Calculated properties

4H-SiC (P63mc), Bi on C's site, 4H polytype, hexagonal (h) C site, charge +1, no free-carrier scattering, 1e20 defects/cm³ / r2SCAN + T-matrix and Boltzmann transport (remark: this method missed its lab check on dopants that give free carriers; the defect's scattering is probably a little low) / mean phonon-defect scattering rate (2 THz): 10 ns⁻¹ / mean phonon-defect scattering rate (3 THz): 940 ns⁻¹ / mean phonon-defect scattering rate (4 THz): 150 ns⁻¹ / mean phonon-defect scattering rate (6 THz): 51 ns⁻¹ / mean phonon-defect scattering rate (8 THz): 120 ns⁻¹ / mean phonon-defect scattering rate (12 THz): 120 ns⁻¹
α-cristobalite SiO2(101) with an F coverage of 4.9 nm⁻², etch step (*O)2SiF2 + HF(g) + H2O(g) → (*O)SiF3 + *OH + H2O(g) (HF breaking the Si-O back bond, with H2O as the proton's relay; once the site has reacted with 1 HF), 1.63 nm² surface cell / RPBE//r2SCAN+rVV10 (remark: not checked against measurements; a better way to the gas may need less) / desorption energy of the gaseous product: 0.16 eV
bare W(110) slab, reaction acetone → C3H5O* + H* (by C-H scission), 1.13 nm² slab cell, gas phase at 10 Pa / transition-state theory on optB88-vdW//r2SCAN+rVV10 (remark: r2SCAN+rVV10 missed its lab check on sticking probabilities) / log10 of the reverse rate constant in s⁻¹ (250 °C): 4.4 / log10 of the reaction probability per collision (250 °C): 0.0
N2H4/fluorinated α-Al2O3(0001) (15.3 bridging F nm⁻²), associative (non-dissociative) adsorption at 0.73 nm⁻² / ωB97M-V//r2SCAN+rVV10 (remark: not checked against measurements) / adsorption energy (negative if bound): -0.28 eV
adlayer of atomic Sc on Sc/Si-terminated ScSi(010) (axes c < a < b), surface cell area 1.16 nm² / r2SCAN+rVV10//rev-vdW-DF2 (remark: not checked against measurements) / mean formation energy per adsorbate (0.9 per nm², against Sc(s)): 1.45 eV
COH* → OH* + C* on Pt(111) / r2SCAN+rVV10//rev-vdW-DF2 (remark: not checked against measurements) / reaction energy (each species adsorbed separately): 1.10 eV
SiHCl2 on Co/Si-terminated CoSi(100) / rev-vdW-DF2 (remark: this method missed its lab check) / formation energy (against HCl(g), SiH4(g) and H2(g)): -3.11 eV
polar o-phase (Pca21) HfO2 (011) film with 8 layers of metal ions and vacuum on both sides, polar axis c, with 1 × (O²⁻ added on the positive face and O²⁻ taken off on the negative face) per 37 Å² cell / r2SCAN+rVV10 (remark: not checked against measurements; it may have no barrier to the lower form; only metastable) / mean bond length of O bound to 2 cations (at the polarization's negative face): 2.04 Å / mean Bader charge of O bound to 2 cations (at the polarization's negative face): -1.33 e / mean bond length of O bound to 3 cations (at the polarization's negative face): 2.12 Å / mean Bader charge of O bound to 3 cations (at the polarization's negative face): -1.32 e
the aqueous cleavage of the Si-N bond of SiF3-NHSiH3 (a cluster model of silicon nitride) by water (helped by NH3), 3 further explicit waters, etchant at 1 mol/L, associative path / ωB97M-V/SMD//B3LYP-D4 (remark: this method missed its lab check; no saddle was found, so a constrained structure stands in for it) / electronic energy of the first transition state relative to the separated reactants (Si-O forms): -30.6 kJ/mol
gaseous SnF4(SMe2), name: (dimethyl sulfide)tetrafluorotin / ωB97X-D3(BJ) / shortest Sn-F distance (center to ligand): 1.896 Å / longest Sn-F distance (center to ligand): 1.914 Å / Sn-S distance: 2.579 Å / smallest F-Sn-F angle: 97 degrees / largest F-Sn-F angle: 125 degrees / smallest F-Sn-S angle: 81 degrees
V_O defect in amorphous Ga-Zn oxide, Ga/Zn = 5/1, 174-atom supercell, sample 2 / DD-PBE0 + transition-state theory with r2SCAN prefactors (remark: a learned potential made the glass; not checked against measurements) / log10 of the defect's diffusivity in cm²/s (charge +2, at 100 °C): -24.6 / log10 of the defect's diffusivity in cm²/s (charge +2, at 200 °C): -19.4 / log10 of the defect's diffusivity in cm²/s (charge +2, at 300 °C): -16.1 / log10 of the defect's diffusivity in cm²/s (charge +2, at 400 °C): -13.8
gaseous VO(OH)2⁺, cation of: dihydroxooxovanadium / ωB97M-V//ωB97X-D3(BJ) / ground-state spin multiplicity: 1